HSE06+D3 predicts that beta-vanadium(V) oxide has a mean distance from V to its nearest neighbour of 1.583 Å.

DFT-r2SCAN predicts that titanium vanadium lead oxide (Ti₃V₃Pb₂O) (P1, no. 1) has a mean distance from V to its nearest neighbour of 2.038 Å.